DFT results

At the PBEsol level, Co substituting for Ni (next to 8 Ni and 4 Ti) in Ti3Ni13 in P-6m2 (1 in 39) shows a density of states within about 0.4 eV of the Fermi energy of 1.075 states/eV per atom, a spin polarization P close to the Fermi level of -24.83 % and a highest spin magnetic moment among all atomic sites of 0.633 Bohr magnetons.
According to r2SCAN+rVV10, the Co-Al-W compound Co8Al7W in Cmmm (intermediate pair configuration) has a density of states within about 0.4 eV of the Fermi energy of 0.409 states/eV per atom, a spin polarization P close to the Fermi level of 44.55 %, a total spin moment ms of the cell of 7.662 Bohr magnetons and a highest spin magnetic moment among all atomic sites of 0.779 Bohr magnetons.
At the r2SCAN-L level, Na substituting for Si in C40 TaSi2 in P6422 (5.56% Na) shows a density of states within about 0.4 eV of the Fermi energy of 0.294 states/eV per atom.
According to PBEsol, Pb substituting for Ge in Li2BaCd2Ge2 in R-3m (1 in 8) has a density of states within about 0.4 eV of the Fermi energy of 0.279 states/eV per atom.
According to AM05, a neutral Se-site vacancy (site 1 of 2) in hafnium indium selenide (HfInSe2) in R3m (28-site supercell) has a density of states within about 0.4 eV of the Fermi energy of 0.453 states/eV per atom.
At the vdW-DF-cx level, the La-Ru-Ga compound LaRu2Ga3 in P6/mmm shows a density of states within about 0.4 eV of the Fermi energy of 0.793 states/eV per atom.
At the rMS-RPBEl level, In4Ga2Sb5P in C2 shows a density of states within about 0.4 eV of the Fermi energy of 0.537 states/eV per atom.
At the TM level, a neutral interstitial C atom in calcium copper zinc germanide (Ca2Cu4ZnGe3) in P-4m2 (30-site supercell) shows a density of states within about 0.4 eV of the Fermi energy of 0.373 states/eV per atom.
According to r2SCAN-L, barium silver phosphide (Ba4AgP) in P2/m has a density of states within about 0.4 eV of the Fermi energy of 1.025 states/eV per atom.
According to optB86b-vdW, scandium aluminum oxide (Sc6Al2O) in Fm-3m has a density of states within about 0.4 eV of the Fermi energy of 0.976 states/eV per atom.
At the rev-vdW-DF2 level, TaSn4S6Se4 in P3m1 shows a density of states within about 0.4 eV of the Fermi energy of 0.187 states/eV per atom.
At the r²SCAN level, a neutral Zr-site vacancy (8-fold site) in Zr-Ag-Zn compound Zr3AgZn2 in P4/mmm (24-site supercell) shows a density of states within about 0.4 eV of the Fermi energy of 0.841 states/eV per atom.
According to r²SCAN, K at the La position (next to 1 Ca, 3 La and 12 Pt) in Ca-La-Pt compound CaLa3Pt8 in Cm (substitution level 1/9) has a density of states within about 0.4 eV of the Fermi energy of 0.533 states/eV per atom.
At the r²SCAN level, a neutral Ru-on-Se antisite defect (site 1 of 4) in tantalum ruthenium selenide (Ta3RuSe8) in Cm (24-site supercell) shows a density of states within about 0.4 eV of the Fermi energy of 0.524 states/eV per atom.
According to HISS, a neutral W-site vacancy (next to 3 Hf, 12 V and 1 W) in Hf-V-W compound HfV8W3 in P3m1 (36-site supercell) has a density of states within about 0.4 eV of the Fermi energy of 0.582 states/eV per atom.
At the HISS level, a neutral C self-interstitial in Ti2NbC2N in I4mm (30-site supercell) shows a density of states within about 0.4 eV of the Fermi energy of 0.257 states/eV per atom.
At the PBEsol level, a neutral Ga-site vacancy (4-fold site) in Ba-Sr-In-Ga compound Ba2Sr3InGa5 in P-6m2 (33-site supercell) shows a density of states within about 0.4 eV of the Fermi energy of 0.616 states/eV per atom.
At the GAM level, a neutral Hf-site vacancy in Sr-Hf-Ir-Al compound SrHfIr2Al in I-4m2 (25-site supercell) shows a density of states within about 0.4 eV of the Fermi energy of 0.488 states/eV per atom.
At the HSE06 level, calcium cobalt oxide (CaCoO) in P42/mmc (remark: doubtful: the run may have ended in a false, metastable or unconverged electronic or spin state) shows a density of states within about 0.4 eV of the Fermi energy of 0.169 states/eV per atom, a spin polarization P close to the Fermi level of -71.08 % and a highest spin magnetic moment among all atomic sites of 1.419 Bohr magnetons.
According to r²SCAN, P at the C position in FeAg3C6N6 in P-31m (substitution level 1/12) has a density of states within about 0.4 eV of the Fermi energy of 0.138 states/eV per atom, a spin polarization P close to the Fermi level of -35.14 %, a total spin moment ms of the cell of 1 Bohr magnetons and a highest spin magnetic moment among all atomic sites of 0.886 Bohr magnetons.
According to HSE12s, a neutral Ag-on-Zn antisite (site 1 of 2) in Ag12Zn3Ga in P4/mmm (32-atom cell) has a density of states within about 0.4 eV of the Fermi energy of 0.234 states/eV per atom.
At the r²SCAN level, a neutral Ca-on-La antisite defect in calcium lanthanum telluride (CaLa6Te8) in I4/mmm (30-site supercell) (remark: doubtful) shows a density of states within about 0.4 eV of the Fermi energy of 0.427 states/eV per atom.
At the LDA level, the Rh-Ni-Cu compound RhNiCu6 in P4/mmm shows a density of states within about 0.4 eV of the Fermi energy of 0.787 states/eV per atom.
At the optB86b-vdW level, Au14ZnIn in P4/mmm shows a density of states within about 0.4 eV of the Fermi energy of 0.324 states/eV per atom.
At the r2SCAN+SOC level, a neutral Al vacancy (4-fold site) in Ba2Au2Al6Si3 in I4mm (26-atom cell) shows a density of states within about 0.4 eV of the Fermi energy of 0.254 states/eV per atom.
According to HSEsol, Ni at the Fe position (8-fold site) in iron germanide (Fe5Ge3) in P63/mcm (substitution level 1/20) has a density of states within about 0.4 eV of the Fermi energy of 0.369 states/eV per atom, a spin polarization P close to the Fermi level of -29.30 %, a total spin moment ms of the cell of 52.74 Bohr magnetons and a highest spin magnetic moment among all atomic sites of 3.149 Bohr magnetons.
At the mBEEF level, a neutral Mg self-interstitial in Mg-Y-Ni compound MgY2Ni in P4/mmm (32-site supercell) shows a density of states within about 0.4 eV of the Fermi energy of 0.683 states/eV per atom.
At the r2SCAN+SOC level, a neutral Al vacancy (next to 6 Al and 5 Pt) in Pt4Cu2Al9 in P-1 (30-atom cell) shows a density of states within about 0.4 eV of the Fermi energy of 0.232 states/eV per atom.
According to vdW-DF-C09, a neutral Sc self-interstitial in scandium zirconium sulfide (Sc2ZrS3) in P63/mmc (36-site supercell) has a density of states within about 0.4 eV of the Fermi energy of 0.513 states/eV per atom.
At the r²SCAN level, a neutral Ge-site vacancy in tantalum germanide (Ta3Ge2) in P4/mbm (30-site supercell) shows a density of states within about 0.4 eV of the Fermi energy of 0.426 states/eV per atom.
At the r2SCAN+SOC level, Lu at the Sc position in Sc2C (discandium carbide) in P-3m1 (substitution level 1/18) shows a density of states within about 0.4 eV of the Fermi energy of 0.730 states/eV per atom.
According to SG4, a neutral Al-site vacancy (13-fold site) in Ir-Al compound Ir3Al4 in R-3m (28-site supercell) has a density of states within about 0.4 eV of the Fermi energy of 0.431 states/eV per atom.